Simulation summary

Within DFT-r2SCAN, hexagonal AuHf₄SiC₂ (P-6m2, hexagonal) is found to have a resistivity times mean free path along worst axis of 35.5 ×10⁻¹⁶ Ω m².
RhSe2 (Pnma) was studied in DFT-r2SCAN, where its resistivity times mean free path along worst axis equals 199 ×10⁻¹⁶ Ω m².
Within DFT-r2SCAN, orthorhombic Co₂LaSiC (Cmcm, orthorhombic) is found to have a resistivity times mean free path along worst axis of 53.3 ×10⁻¹⁶ Ω m².
hexagonal Ir₃CaSi₂ (P6/mmm, hexagonal) was studied in DFT-r2SCAN, where its resistivity times mean free path along worst axis equals 28.5 ×10⁻¹⁶ Ω m².
Within DFT-r2SCAN, hexagonal ZnRhY (P-62m, hexagonal) is found to have a resistivity times mean free path along worst axis of 20.4 ×10⁻¹⁶ Ω m².
YScPt2 (P4/mmm) was studied in DFT-r2SCAN, where its resistivity times mean free path along worst axis equals 9.10 ×10⁻¹⁶ Ω m².
Within DFT-r2SCAN, Mg2Pd6P (Immm) is found to have a resistivity times mean free path along worst axis of 20.7 ×10⁻¹⁶ Ω m².
Within DFT-r2SCAN, monoclinic PdNi₂Co₃ (C2/m, monoclinic) is found to have a resistivity times mean free path along worst axis of 11.1 ×10⁻¹⁶ Ω m² and a spin polarisation of current of 70 %.
orthorhombic Al₂Cu₂La₃ (Immm, orthorhombic) was studied in DFT-r2SCAN, where its resistivity times mean free path along worst axis equals 35.4 ×10⁻¹⁶ Ω m².
K6NbP4 (P63mc) was studied in r²SCAN+rVV10, where its resistivity times mean free path along worst axis equals 189 ×10⁻¹⁶ Ω m² and its spin polarisation of current equals -100 %.
TaNiIrGa (I-4m2) was studied in DFT-r2SCAN, where its resistivity times mean free path along worst axis equals 124 ×10⁻¹⁶ Ω m² and its spin polarisation of current equals -8 %.
tetragonal ZnRhY₂ (P4/mmm, tetragonal) was studied in DFT-r2SCAN, where its resistivity times mean free path along worst axis equals 14.7 ×10⁻¹⁶ Ω m².
Within DFT-r2SCAN, trigonal Zn₃Cu₂Pd₄ (P-3m1, trigonal) is found to have a resistivity times mean free path along worst axis of 15.7 ×10⁻¹⁶ Ω m².
Within r²SCAN+U+rVV10, rhombohedral Co₂PbCsBr₈ (R-3, rhombohedral) is found to have a resistivity times mean free path along worst axis of 247 ×10⁻¹⁶ Ω m² and a spin polarisation of current of 19 %.
Ti6Co2Rh (Immm) was studied in DFT-r2SCAN, where its resistivity times mean free path along worst axis equals 26.9 ×10⁻¹⁶ Ω m² and its spin polarisation of current equals 2 %.
tetragonal IrNbZr₂ (P4/mmm, tetragonal) was studied in DFT-r2SCAN, where its resistivity times mean free path along worst axis equals 7.75 ×10⁻¹⁶ Ω m².